First-principles data

Compound, Symmetry, Case, Theory, Remark, Result
alpha-aluminum oxide, -, "aluminum-site rhenium, M_tot = 0 μ_B at q = +4, M_tot = 1 μ_B at q = +3", DD-r²SCAN, an unsure charge correction; such values missed their lab check, "photon energy of vertical emission on electron capture at charge +4, if radiative 7.74 eV; vertical optical transition energy for hole ionization at q = +4 2.41 eV"
silicon (Si), -, "complex formed by gold on a lattice site and nitrogen on a lattice site, M_tot = 1 μ_B at q = +1, M_tot = 2 μ_B at q = 0", HISS, the spin is unsure; such values missed their lab check, "photon energy of vertical emission on electron capture at charge +1, if radiative 1.02 eV; vertical electron photoionization energy of the defect in charge state 0 1.29 eV; vertical photoluminescence energy for hole capture at charge 0 0.13 eV; vertical optical transition energy for hole ionization at q = +1 0.40 eV"
gallium(III) nitride (GaN), -, "complex formed by gallium-site lithium and gallium-site zinc, M_tot = 2 μ_B at q = -1, M_tot = 1 μ_B at q = -2", r2SCAN, the pair isn't bound at some charges; such energies were too low in their lab check, "photon energy of vertical emission on electron capture at charge -1, if radiative 1.51 eV; vertical electron photoionization energy of the defect in charge state -2 1.94 eV; vertical photoluminescence energy for hole capture at charge -2 0.42 eV; vertical optical transition energy for hole ionization at q = -1 0.85 eV"
rutile titania, No. 136, "titanium-site osmium, M_tot = 2 μ_B at q = +2, M_tot = 3 μ_B at q = +1", HSE06, depends on the cell's size; the host also self-traps holes; such energies were too low in their lab check, vertical photoluminescence energy for hole capture at charge +1 0.49 eV; vertical optical transition energy for hole ionization at q = +2 2.18 eV
rutile GeO2, P42/mnm, "N on O's site, net spin 1 μB at charge +2 and 0 μB at charge +1, in a metastable form at charge +2", r2SCAN, one charge is never the lowest (negative U); one charge would lose its carrier to a band; such energies were too low in their lab check, "photon energy of vertical emission on electron capture at charge +2, if radiative 0.88 eV; vertical optical transition energy for hole ionization at q = +2 1.63 eV"
baddeleyite-type hafnia, -, "interstitial tungsten atom, M_tot = 1 μ_B at q = +5, M_tot = 0 μ_B at q = +4", HISS, the spin is unsure; an unsure charge correction; such values missed their lab check, "photon energy of vertical emission on electron capture at charge +5, if radiative 3.31 eV; vertical electron photoionization energy of the defect in charge state +4 5.12 eV"
HfZrO4, Pc, "interstitial N, net spin 1 μB at charge +4 and 0 μB at charge +3, in a metastable form at charge +4", HSE06, one charge is never the lowest (negative U); such energies were too low in their lab check, "photon energy of vertical emission on electron capture at charge +4, if radiative 4.18 eV"
rhombohedral perovskite LAO, -, "lanthanum vacancy, M_tot = 1 μ_B at q = -2, M_tot = 0 μ_B at q = -3", r2SCAN, depends on the cell's size; such energies were too low in their lab check, "photon energy of vertical emission on electron capture at charge -2, if radiative 3.76 eV; vertical optical transition energy for hole ionization at q = -2 0.63 eV"